First-principles data

crystal; case; theory; result
interstitial N at the Σ5 (310)[001] symmetric tilt grain boundary in fluorite NiSi₂; ground-state solute position, one solute per 0.92 nm² of boundary; r2SCAN; "shortest N–Si interatomic distance involving the solute 1.77 angstrom; shortest N–Ni interatomic distance involving the solute 2.02 angstrom; Bader charge of the nitrogen solute -2.26 e; site volume of the N solute from Voronoi tessellation 10.2 Å^3"
N interstitial at the (211) twin boundary of C11b-type MoSi₂; ground-state solute position, one solute per 0.85 nm² of boundary; r2SCAN; "shortest N–Si interatomic distance involving the solute 1.81 angstrom; shortest N–Mo interatomic distance involving the solute 2.11 angstrom; Bader charge of the nitrogen solute -2.24 e; site volume of the N solute from Voronoi tessellation 9.7 Å^3"